Simulation summary

MACE-MPA-0 (machine-learned potential) predicts that Cu2MnTeO6 (R3, #146) (biaxial ε∥ = -0.75%, (0001) plane) has a volume of 11.3 Å³ per atom.
OFR2 predicts that PtMo3B4 (Pmmm, #47) (+1.5% axial strain in the [100] direction) has a volume of 10.4 Å³ per atom.
r2SCAN+rVV10 predicts that SnI2 (Pnma) has a volume of 39.6 Å³ per atom.
PET-OMat-S (machine-learned potential) predicts that NbTi2Sb (Ama2, #40) (biaxial ε∥ = -1.5%, (001) plane) has a volume of 17.9 Å³ per atom.
LDA predicts that SnWS2Se2 (P-6m2, #187) has a volume of 20.2 Å³ per atom.
r2SCAN gives Zr2C (P-3m1) a volume of 17.5 Å³ per atom.
r2SCAN+rVV10 predicts that RbLi2BrCl2 (Immm) (+1.6% uniaxial strain along [010]) has a volume of 24.0 Å³ per atom.
PET-OMat-S (machine-learned potential) predicts that Ni3Cu3V2 (Pmmm, #47) has a volume of 12.1 Å³ per atom.